Computed values

crystal	space group	functional	m*$_{DOS}$ (electrons) [m₀]	effective conduction band density of states (300 K) [cm⁻³]	splitting between the lowest CB and the next like-spin CB [eV]	energy separation to the opposite-spin conduction band minimum [eV]	hole effective mass m$_p$* [m₀]	hole DOS effective mass [m₀]
orthorhombic SrMnO(BO$_3$)	Pnma, orthorhombic	r2SCAN+U	4.8	2.6e+20	0.00	1.10	2.1	1.4